DFT results

When Cl on O's site in monoclinic ZrO2 (P21/c) (charge +1, at a 3-fold site of O, C1 symmetry, atom: the defect's Cl, with 3 Zr and 9 O as neighbours) is calculated with PBEsol at r2SCAN's lattice, the highest local vibrational mode (LVM) frequency with only this atom allowed to move is 425 1/cm.